Computed values

With r2SCAN meta-GGA, we obtain for aragonite-type NdBO3 a formation energy of -3.29 eV atom⁻¹.